DFT results

| Crystal | Space group | Method | Result |
|---|---|---|---|
| monoclinic Gd5As2O10Cl | C2/m, no. 12 | r2SCAN | DOS effective mass md* of the conduction band 2.1 m_e; effective density of states in the conduction band at 300 K 7.8e+19 cm^-3; splitting between the lowest CB and the next like-spin CB 0.04 eV; effective mass of holes 6.0 m_e; m*_DOS,h 9.8 m_e; effective density of states for holes at T = 300 K 7.7e+20 cm^-3 |
| tetragonal La3Ta2N5Se2 | I4/mmm, no. 139 | r2SCAN | DOS effective mass md* of the conduction band 0.60 m_e; effective density of states in the conduction band at 300 K 1.2e+19 cm^-3; spacing of the two lowest CBs 0.19 eV; effective mass of holes 0.43 m_e; m*_DOS,h 1.0 m_e; effective density of states for holes at T = 300 K 2.6e+19 cm^-3 |
| monoclinic Na2TiO2F | C2/m, no. 12 | r2SCAN+U | DOS effective mass md* of the conduction band 3.4 m_e; effective density of states in the conduction band at 300 K 1.6e+20 cm^-3; splitting between the lowest CB and the next like-spin CB 0.10 eV; effective mass of holes 9.0 m_e; m*_DOS,h 12 m_e; effective density of states for holes at T = 300 K 1e+21 cm^-3 |
| monoclinic Li4CuOsO6 | C2, no. 5 | r2SCAN | DOS effective mass md* of the conduction band 1.7 m_e; effective density of states in the conduction band at 300 K 5.7e+19 cm^-3; splitting between the lowest CB and the next like-spin CB 0.17 eV; energy offset to the CBM of the other spin channel 0.60 eV; effective mass of holes 5.4 m_e; m*_DOS,h 4.8 m_e |
| K3ReCl2F6 | C2/m | r2SCAN | DOS effective mass md* of the conduction band 26 m_e; effective density of states in the conduction band at 300 K 3.3e+21 cm^-3; splitting between the lowest CB and the next like-spin CB 4.33 eV; energy offset to the CBM of the other spin channel 0.83 eV; effective mass of holes 31 m_e; m*_DOS,h 14 m_e |
| monoclinic C12H18N4O6 | P2_1/c, no. 14 | r2SCAN+rVV10 | DOS effective mass md* of the conduction band 6.0 m_e; effective density of states in the conduction band at 300 K 3.7e+20 cm^-3; spacing of the two lowest CBs 0.01 eV; effective mass of holes 11 m_e; m*_DOS,h 7.5 m_e; effective density of states for holes at T = 300 K 5.1e+20 cm^-3 |
| orthorhombic ZnVO(AsO4) | Pnma, no. 62 | r2SCAN | DOS effective mass md* of the conduction band 17 m_e; effective density of states in the conduction band at 300 K 1.8e+21 cm^-3; splitting between the lowest CB and the next like-spin CB 0.00 eV; effective mass of holes 5.0 m_e; m*_DOS,h 11 m_e; effective density of states for holes at T = 300 K 9.6e+20 cm^-3 |
| C11H20AuClN2 | C2/c | r2SCAN+rVV10 | DOS effective mass md* of the conduction band 12 m_e; effective density of states in the conduction band at 300 K 1e+21 cm^-3; spacing of the two lowest CBs 0.00 eV; effective mass of holes 14 m_e; m*_DOS,h 8.4 m_e; effective density of states for holes at T = 300 K 6.1e+20 cm^-3 |